When Y₂Sc₃N₅ (space group R-3m, rhombohedral) (ε = -3% along [0001], all other strain components zero) is calculated with PET-OMAD-S (machine-learned potential), the E(ε) − E(0) is 13.59 meV per atom and the uniaxial stress σ (positive in tension) is -11.73 GPa.
We ran GGA-PBE on Pb₃Sn₂S₂Se₃ (space group R-3m, rhombohedral) (+1% (10-10) biaxial strain) and found that its E(ε) − E(0) is 1.382 meV per atom and its average of the two in-plane principal stresses (tension taken as positive) is 0.811 GPa.
We ran GGA-PBE on AlB₅N₆ (space group P3m1, trigonal) (ε = +2% along [1-100], all other strain components zero) and found that its E(ε) − E(0) is 5.499 meV per atom and its uniaxial stress σ (positive in tension) is 13.29 GPa.
We ran rVV10 on h-BN (-1% (0001) biaxial strain) and found that its E(ε) − E(0) is 6.073 meV per atom and its average of the two in-plane principal stresses (tension taken as positive) is -10.87 GPa.
When Sb₂O₅ (space group P2₁/c, monoclinic) (+1.6% (100) biaxial strain) is calculated with r²SCAN, the E(ε) − E(0) is 5.947 meV per atom and the average of the two in-plane principal stresses (tension taken as positive) is 5.135 GPa.
We ran PBE+D3(BJ) on ZrPtS₂Se₂ (space group C2/m, monoclinic) (-0.5% (100) biaxial strain) and found that its E(ε) − E(0) is 0.467 meV per atom and its average of the two in-plane principal stresses (tension taken as positive) is -0.604 GPa.
We ran GFN1-xTB (tight binding) on tsumoite (BiTe) (+1.6% (0001) biaxial strain) and found that its E(ε) − E(0) is 2.403 meV per atom and its average of the two in-plane principal stresses (tension taken as positive) is 0.774 GPa.
When Cd3TeS2 (space group Cmc21) (+3.6% uniaxial strain along [100], other dimensions held) is calculated with GGA-PBEsol, the E(ε) − E(0) is 7.422 meV per atom and the uniaxial stress σ (positive in tension) is 2.597 GPa.